With PBEsol+DMFT, we obtain for NbCoNiAl in F-43m (-1% biaxial strain in the (001) plane) a calculated band-gap energy of 0.0 eV.

With GGA-PBEsol, we obtain for Na4CdAs2 in R-3m, rhombohedral ((0001) biaxial strain, ε = +2.4%) a calculated minimum direct energy gap of 0.599 eV.

With LDA, we obtain for CoCu3C6N6 in P-31m (on the lattice of CoAg3C6N6) an electron effective mass m* of 2.31 mₑ.

Calculations on bismuth-I with HSE12s (remark: doubtful: the k-mesh, or the interpolation on it, may be too coarse) yield a density of states within about 0.2 eV of the Fermi energy of 0.049 states/eV per atom.

Calculations on Ag3P11 in Cm, monoclinic (external pressure of 4.5 GPa) with vdW-DF3-opt1 yield a directional harmonic mean hole mass ⟨1/m_h*⟩⁻¹ of 0.334 mₑ.

Calculations on ScInAlN3 in P3m1, trigonal (-1.2% uniaxial strain parallel to [0001]) with r²SCAN yield a directional harmonic mean hole mass ⟨1/m_h*⟩⁻¹ of 0.572 mₑ, a ΔE vs. the undeformed cell of 0.964 meV atom⁻¹ and a σ (uniaxial, tension positive) of -1.717 GPa.

Calculations on H8As2ClF in F-43m, cubic with vdW-DF3-opt1 yield an electron effective mass m* of 0.37 mₑ.

With LDA, we obtain for Ti3Ru in Pm-3n, cubic (remark: without LO-TO splitting) a highest-frequency Γ mode without LO–TO splitting of 328 cm^-1.

Calculations on ScRhGeAl4 in P4/mmm, tetragonal with HSE yield a density of states within about 0.2 eV of the Fermi energy of 0.256 states/eV per atom, a Hill shear modulus of 52.54 GPa, a VRH Young's modulus of 135.5 GPa, an elastic modulus C11 of 207.9 GPa, an elastic modulus C12 of 46.50 GPa and an elastic modulus C13 of 63.47 GPa.

Calculations on TiFe2Cd in P4/mmm with GGA-PBEsol (remark: doubtful) yield a density of states within about 0.2 eV of the Fermi energy of 0.820 states/eV per atom, a Fermi velocity averaged over the Fermi surface of 1.962 10⁵ m/s, a DOS spin polarization near E_F of -56.51 %, a Hill shear modulus of 64.92 GPa, a VRH Young's modulus of 167.2 GPa and an elastic modulus C11 of 178.9 GPa.

With evGW0@PBEsol, we obtain for CsBiS2 in R3m, rhombohedral (constrained to the CsBiSe2 lattice) a calculated minimum direct energy gap of 2.357 eV. In experiments on unstrained CsBiS2 (β, CsSbS2 type, P21/c), the band gap is 1.43 eV.

With GGA-PBEsol, we obtain for K2Mg2SbBi in P4mm, tetragonal a minimum optical phonon frequency ω_min at the Γ point (imaginary modes negative) of 64.86 cm^-1.